## Ga₂NSb in No. 26, +1.2% [100] uniaxial strain
DFT-HSE06 results
calculated band gap E_g: 0.00 eV

## BaSrSbI in No. 160
DFT-r2SCAN results
electron effective mass m*: 0.42 m_e

## ZnCdO₂ in No. 123, +2.4% [001] uniaxial strain
PBEsol+U results
frequency of the lowest Γ-point optical mode (negative values denote imaginary frequencies): -208.0 cm-1

## Mg₂In₂Br₅Cl in No. 139
DFT-PBEsol results
remark: doubtful
electron effective mass m*: 0.33 m_e

## NiCu₂Al₃ in No. 164
DFT-r2SCAN results
formation energy per atom: -0.38 eV per atom

## Zr₄SiGe in No. 97
LDA (VWN) results
electronic density of states near the Fermi level (within about 0.4 eV): 0.598 states/eV per atom

## B7NP6 in I-4m2, -2.4% uniaxial strain along [001]
DFT-HSE06 results
mean transverse normal strain: 0.481 %

## Fr₅CuO₂Se in No. 123
DFT-PBEsol results
C33: 41.08 GPa
C44: 4.11 GPa
Poisson's ratio ν_H in the Hill approximation: 0.353
longitudinal sound velocity v_l (polycrystalline): 2.173 km/s
polycrystalline shear wave velocity: 1.036 km/s
Debye temperature from elastic wave velocities: 104.1 K

## Zn₂SnGeP₄ in No. 82
r²SCAN+D3(BJ)-ATM results
volume: 21.0 Å³ per atom

## Al5As2Bi3 in R3m, on the lattice of Al5As2Sb3
DFT-HSE06 results
calculated lowest direct band-gap energy E_dir: 0.566 eV

## WPt₃S₈ in No. 164
rVV10 results
formation energy per atom: -0.47 eV per atom

## Y₄GaN₅ in No. 71
DFT-r2SCAN results
frequency of the lowest Γ-point optical mode (negative values denote imaginary frequencies): -237.8 cm-1
average high-frequency dielectric constant: 8.815
orientationally averaged refractive index in the long-wavelength limit: 2.969

## Mo₂NiRh in No. 25
DFT-PBEsol results
Poisson's ratio ν_H in the Hill approximation: 0.304
longitudinal sound velocity v_l (polycrystalline): 6.432 km/s
polycrystalline shear wave velocity: 3.414 km/s
Debye temperature from elastic wave velocities: 476.5 K

## BaCaZn in P4/mmm
PET-MAD-S 1.6 (machine-learned potential) results
C44: 13.32 GPa
Poisson's ratio ν_H in the Hill approximation: 0.212
longitudinal sound velocity v_l (polycrystalline): 3.173 km/s
polycrystalline shear wave velocity: 1.919 km/s
Debye temperature from elastic wave velocities: 190.6 K

## Cs₂SeN₂ in No. 166
PET-MAD-S 1.6+D3(BJ) (machine-learned potential) results
C44: 7.85 GPa
Poisson's ratio ν_H in the Hill approximation: 0.242
longitudinal sound velocity v_l (polycrystalline): 2.627 km/s
polycrystalline shear wave velocity: 1.532 km/s
Debye temperature from elastic wave velocities: 161.0 K

## Y₂CrN in No. 166
DFT-r2SCAN results
calculated band gap E_g: 0.00 eV